Q: What does PBE+D3(BJ) give for ordered In0.25Ga0.75S (space group P3m1, #156) (+3% uniaxial deformation along [1-100])?
A: The ⟨ε_⊥⟩ is -0.751 %.

Task: estimate the r2SCAN result for SnSi3 (space group P3m1) (+1.2% uniaxial strain along [1-100]).
Answer: ⟨ε_⊥⟩ -0.216 %

Q: What does PBEsol give for Ti2CN (space group R-3m) (+1.6% uniaxial strain along [0001])?
A: The ⟨ε_⊥⟩ is -0.356 %.

Task: estimate the r2SCAN result for In3GaSe4 (space group I-42m) (-0.75% uniaxial strain along [001]).
Answer: ⟨ε_⊥⟩ 0.190 %

Q: What does PBE+D3(BJ) give for In4Se3S (space group P3m1) (-1% uniaxial strain along [1-100])?
A: The ⟨ε_⊥⟩ is 0.271 %.

Task: estimate the PBEsol result for HfSi5N8 (space group I-4, #82) (-1.6% uniaxial deformation along [001]).
Answer: ⟨ε_⊥⟩ 0.542 %

Q: What does PBEsol give for ferroelectric LiTaO3 (space group R3c) (-1.6% uniaxial strain along [0001])?
A: The ⟨ε_⊥⟩ is 0.479 %.

Q: What does PBEsol give for LaIr3Ge2 (space group P6/mmm) (+1.5% uniaxial strain along [1-100])?
A: The ⟨ε_⊥⟩ is -0.337 %.

Q: What does PBEsol give for CrNiTe2 (space group P-3m1, #164) (-3% uniaxial deformation along [11-20])?
A: The ⟨ε_⊥⟩ is 1.037 %.

Q: What does LDA give for rhombohedral LaAlO3 (space group R-3c, #167) (+0.8% uniaxial deformation along [1-100])?
A: The ⟨ε_⊥⟩ is -0.224 %.

Q: What does PBEsol give for RhAuPb4 (space group I422, #97) (-0.8% uniaxial deformation along [110])?
A: The ⟨ε_⊥⟩ is 0.296 %.

Q: What does PBEsol give for rutile HfO2 (space group P42/mnm) (+2% uniaxial strain along [110])?
A: The ⟨ε_⊥⟩ is -0.256 %.

Task: estimate the r2SCAN result for ordered Mg0.5Zn0.5O (space group P-3m1, #164) (-1.2% uniaxial deformation along [11-20]).
Answer: ⟨ε_⊥⟩ 0.306 %

Task: estimate the r2SCAN result for ordered Ga0.5Al0.5P (space group P3m1, #156) (+1% uniaxial deformation along [0001]).
Answer: ⟨ε_⊥⟩ -0.171 %

Task: estimate the PBEsol result for Zr3Fe4Sb2 (space group P-62m, #189) (+1.5% uniaxial deformation along [11-20]).
Answer: ⟨ε_⊥⟩ -0.457 %

Q: What does PBE give for NaLiNb2O6 (space group R3) (-1.5% uniaxial strain along [0001])?
A: The ⟨ε_⊥⟩ is 0.349 %.

Q: What does PBEsol give for Zr2AgCuSi4 (space group P-4m2) (-1% uniaxial strain along [110])?
A: The ⟨ε_⊥⟩ is 0.247 %.

Q: What does PBEsol give for TiSi5C6 (space group P3m1, #156) (-1% uniaxial deformation along [11-20])?
A: The ⟨ε_⊥⟩ is 0.181 %.

Task: estimate the PBE result for CaGa2As2 (space group R-3m, #166) (+1% uniaxial deformation along [11-20]).
Answer: ⟨ε_⊥⟩ -0.229 %

Q: What does PBEsol give for Pt6GeSi2 (space group P-62m, #189) (-2% uniaxial deformation along [11-20])?
A: The ⟨ε_⊥⟩ is 0.972 %.

Q: What does r2SCAN give for CoNiTi2O6 (space group R3) (+1.2% uniaxial strain along [0001]) (remark: not the ground state)?
A: The ⟨ε_⊥⟩ is -0.282 %.

Q: What does PBEsol give for β-Sn3N4 (space group P6_3/m, #176) (-1% uniaxial deformation along [0001])?
A: The ⟨ε_⊥⟩ is 0.281 %.

Task: estimate the PBEsol result for Ti4Al2CN (space group P-3m1, #164) (-0.5% uniaxial deformation along [1-100]).
Answer: ⟨ε_⊥⟩ 0.099 %

Task: estimate the PBEsol result for Y6CoBr10 (space group P-1, #2) (-1% uniaxial deformation along [100]) (remark: doubtful: the cells may differ in a second way, such as a distortion that only some of them made, so their differences needn't come from the stated change).
Answer: ⟨ε_⊥⟩ 0.025 %

Task: estimate the PBEsol result for Al8BC5 (space group R-3m, #166) (+1.6% uniaxial deformation along [0001]).
Answer: ⟨ε_⊥⟩ -0.262 %

Task: estimate the PBEsol result for Ba3In2O6 (space group I4/mmm, #139) (-2.4% uniaxial deformation along [001]).
Answer: ⟨ε_⊥⟩ 0.616 %

Q: What does r2SCAN give for LaCu3Pt2 (space group P6/mmm) (-1.6% uniaxial strain along [1-100])?
A: The ⟨ε_⊥⟩ is 0.540 %.

Task: estimate the PBEsol result for TaWMo2C4 (space group P-6m2, #187) (-1.5% uniaxial deformation along [1-100]).
Answer: ⟨ε_⊥⟩ 0.620 %

Q: What does PBE give for Co3Al (space group P-3m1, #164) (-1% uniaxial deformation along [11-20])?
A: The ⟨ε_⊥⟩ is 0.269 %.

Task: estimate the PBEsol result for HfW2MoN4 (space group P-6m2) (+0.5% uniaxial strain along [0001]).
Answer: ⟨ε_⊥⟩ -0.139 %

Task: estimate the PBEsol result for GaAlNAs (space group P3m1, #156) (-1.2% uniaxial deformation along [11-20]).
Answer: ⟨ε_⊥⟩ 0.336 %

Q: What does PBE give for GeSi4 (space group R3m) (+1% uniaxial strain along [0001])?
A: The ⟨ε_⊥⟩ is -0.155 %.